Calculated properties

We ran hybrid DFT (HSE06) on a neutral Au vacancy in AuCu4 (C2/m) (30-atom cell) and found that its density of states within about 0.4 eV of the Fermi level is 0.222 states/eV per atom.
We ran r2SCAN+rVV10 on TaVCr4Mo2 (P-4m2) and found that its density of states within about 0.4 eV of the Fermi level is 0.597 states/eV per atom.
When orthorhombic TaNb3VN5 (Amm2, no. 38) is calculated with DFT (r2SCAN), the density of states within about 0.4 eV of the Fermi level is 0.146 states/eV per atom.
When La2AsBi (R-3m) is calculated with DFT (r2SCAN) (remark: doubtful: the average over energy may be far from the value at the Fermi level itself, and can even change the other way), the density of states within about 0.4 eV of the Fermi level is 0.142 states/eV per atom.
We ran hybrid DFT (HSE06) on monoclinic MoAl4 (Cm, no. 8) and found that its density of states within about 0.4 eV of the Fermi level is 0.270 states/eV per atom.
When As_P (6-fold site) in hexagonal TiCr6P4 (P-6m2, no. 187) (12.5% As doping) is calculated with DFT (r2SCAN), the density of states within about 0.4 eV of the Fermi level is 0.902 states/eV per atom.
We ran DFT (r2SCAN) on Cu_Ir in rhombohedral Ba6IrPt2 (R-3, no. 148) (1-in-4 replacement) and found that its density of states within about 0.4 eV of the Fermi level is 0.649 states/eV per atom.
When Si_Cr in cubic TiCr2 (Fd-3m, no. 227) (1-in-16 replacement) is calculated with MN15-L, the density of states within about 0.4 eV of the Fermi level is 0.763 states/eV per atom.